First-principles data

When TaVIr2 (P4/mmm) is calculated with r2SCAN meta-GGA, the Ta-site V_zz is -1.41 ×10²¹ V/m², the EFG asymmetry parameter η at the Ta site is 0.02, the magnitude of e²qQ/h at the Ta site is 108 MHz and the highest ν_NQR(Ta) is 23.1 MHz.

When Mg3Rh2PtIn3 (P-62m) is calculated with r2SCAN meta-GGA, the Pt-site V_zz is 9.74 ×10²¹ V/m² and the EFG asymmetry parameter η at the Pt site is 0.00.

When a barium self-interstitial in Ba4Hf3O10 (I4/mmm) (growth conditions giving the lowest defect formation energy) is calculated with r2SCAN with HSE06 band edges, the defect formation energy at the valence band maximum (q = +2) is -3.67 eV.

We ran r2SCAN+SOC on MnPt6Cu (Fm-3m) and found that its m_orb(Mn) for M ∥ c is 0.031 Bohr magnetons, its m_orb(Pt) for M ∥ c is 0.000 Bohr magnetons and its m_L(Mn) with spins along the a direction is 0.036 Bohr magnetons.

We ran r2SCAN+U on Sr3NiIrO6 (R-3c) and found that its calculated E_g^SOC is 0.37 eV.

We ran r2SCAN meta-GGA on VFe2Ir (P4/mmm) and found that its universal anisotropy factor A_U is 1.7.

We ran r2SCAN+SOC on positive charge carriers (holes) in Ca3Ti2O7 (Cmc21) (remark: The holes are so heavy that they may hop rather than move in bands, which the calculation assumes) and found that its maximum PF/τ at 900 K is 19 ×10¹⁰ W/(m K² s).

When Cs5IrO6 (C2/m) is calculated with r2SCAN meta-GGA, the spin stiffness D is 105 meV Å² and the magnetic exchange stiffness (A_ex) is 0.32 pJ/m.

When a missing oxygen atom in antiperovskite Sr3SnO is calculated with HSE06 hybrid DFT (remark: further charges may be stable), the transition level ε(+/0) measured from the VBM is 0.07 eV and the transition level ε(+/0) measured down from the CBM is 0.08 eV.

We ran r2SCAN meta-GGA on ScPt2Zn2Ga2 (R-3m) and found that its Pt-site V_zz is 7.70 ×10²¹ V/m² and its EFG asymmetry parameter η at the Pt site is 0.00.

When Ca8P2N3 (C2/m) is calculated with r2SCAN meta-GGA, the cell volume per atom is 23 A^3/atom.

When HgGeI2 (R3m) is calculated with r2SCAN+rVV10, the Hg-site V_zz is -1.66 ×10²¹ V/m², the EFG asymmetry parameter η at the Hg site is 0.00, the magnitude of e²qQ/h at the Hg site is 15.5 MHz and the highest ν_NQR(Hg) is 7.76 MHz.

We ran r2SCAN with HSE06 band edges on a scandium dopant on a hafnium site in Ag3HfF7 (Cm) (growth conditions giving the lowest defect formation energy) (remark: further charges may be stable; Its formation energy is below zero at every Fermi level, so either the crystal takes up this defect in bulk, or a competing phase that would limit it isn't listed) and found that its defect formation energy at the valence band maximum (q = 0) is -0.22 eV and its defect formation energy at the valence band maximum (q = -1) is 1.85 eV.

When Pm-3m HfRu(110) on Im-3 IrSb3(110) is calculated with r2SCAN+rVV10, the interfacial dipole is 0.06 eV.

We ran r2SCAN+SOC on Fe2RuPt9 (P4/mmm) and found that its m_orb(Fe) for M ∥ c is 0.057 Bohr magnetons, its m_orb(Ru) for M ∥ c is 0.087 Bohr magnetons, its m_L(Fe) with spins along the a direction is 0.074 Bohr magnetons and its m_L(Ru) with spins along the a direction is 0.067 Bohr magnetons.

When TiVAl (P63/mmc) is calculated with r2SCAN+SOC, the magnetocrystalline anisotropy coefficient is -0.063 MJ/m³ and the magnetocrystalline anisotropy (MCA) is -0.018 meV per magnetic atom.

We ran r2SCAN+SOC on CsCrH3 (P63/mmc) and found that its m_orb(Cr) for M ∥ c is -0.012 Bohr magnetons and its m_L(Cr) with spins along the a direction is -0.016 Bohr magnetons.

We ran r2SCAN with HSE06 band edges on vanadium on the lanthanum site in monoclinic LaVO4 (growth conditions giving the lowest defect formation energy) and found that its formation energy with the Fermi level at midgap is 2.11 eV.

When K2AgMnBr6 (P21/c) is calculated with r2SCAN meta-GGA, the Curie point is 312 K, the T_ord (mean field) is 374 K, the T_CW is 374 K, the spin stiffness D is 553 meV Å² and the magnetic exchange stiffness (A_ex) is 3.1 pJ/m.

When Y2Cr2Ge2C (C2/m) is calculated with r2SCAN+SOC, the Cr orbital moment for magnetization along the b axis is -0.015 Bohr magnetons.

We ran r2SCAN+rVV10 on Ba3Sr2As3 (P63/mcm) and found that its Ba–As nearest-neighbor distance is 3.23 Å and its Sr–As nearest-neighbor distance is 3.40 Å.

When C2/m CoGe(110) on R-3m Ge4As2Te7(0001) is calculated with r2SCAN+rVV10 with HSE06 band edges (remark: this method failed a lab check: a barrier's change between two metals on one substrate), the E_c − E_F at the interface is 0.23 eV.

When Sc5Pt2Te2 (Cmce) is calculated with r2SCAN meta-GGA, the Pt-site V_zz is -8.61 ×10²¹ V/m² and the EFG asymmetry parameter η at the Pt site is 0.77.

We ran r2SCAN meta-GGA on CaNiN (P42/mmc) and found that its elastic stiffness constant C11 is 305 GPa, its elastic stiffness constant C12 is 48.8 GPa, its elastic stiffness constant C13 is 54.0 GPa, its elastic stiffness constant C33 is 154 GPa, its elastic stiffness constant C44 is 44.5 GPa and its elastic stiffness constant C66 is 34.7 GPa.

When the Mössbauer hyperfine parameters of 193Ir in ScMg2Ir2 (Cmmm) is calculated with r2SCAN meta-GGA, the Ir quadrupole splitting is 2.79 mm/s, the Ir-site V_zz is 18.0 ×10²¹ V/m² and the EFG asymmetry parameter η at the Ir site is 0.21.

We ran r2SCAN+rVV10 on NaAg2Np3S8 (R3m) and found that its Na-site V_zz is 0.77 ×10²¹ V/m², its EFG asymmetry parameter η at the Na site is 0.12, its magnitude of e²qQ/h at the Na site is 1.93 MHz and its highest ν_NQR(Na) is 0.966 MHz.

When Sr3AuIn (C2/m) is calculated with r2SCAN meta-GGA, the density of states at the Fermi level with spin-orbit coupling is 0.60 per eV per atom.

When monolayer Bi2Te3 on RuAl(110) is calculated with r2SCAN+rVV10 with HSE06 band edges (remark: the sheet didn't stay whole; this method failed a lab check: a barrier's change between two contacts, against spectra), the E_c − E_F at the interface is -0.523 eV and the E_F − E_v at the interface is 0.961 eV.

We ran r2SCAN+SOC on Mo4Cr5 (I4/mmm) and found that its magnetocrystalline anisotropy coefficient is -0.31 MJ/m³ and its magnetocrystalline anisotropy (MCA) is -0.049 meV per magnetic atom.

We ran r2SCAN meta-GGA on the 197Au Mössbauer spectrum of Pd9Au2Zn (P4/mmm) and found that its Au quadrupole splitting is 0.06 mm/s, its Au-site V_zz is 0.57 ×10²¹ V/m² and its EFG asymmetry parameter η at the Au site is 0.00.

When positive charge carriers (holes) in low-BaSi2O5 is calculated with HSE06+SOC (remark: The holes are so heavy that they may hop rather than move in bands, which the calculation assumes), the maximum PF/τ at room temperature is 7.5 ×10¹⁰ W/(m K² s).

When PdSn4 on top of Si (111) is calculated with r2SCAN with HSE06 band edges (remark: this method failed its lab check), the E_c − E_F at the interface is 0.79 eV and the E_F − E_v at the interface is 0.33 eV.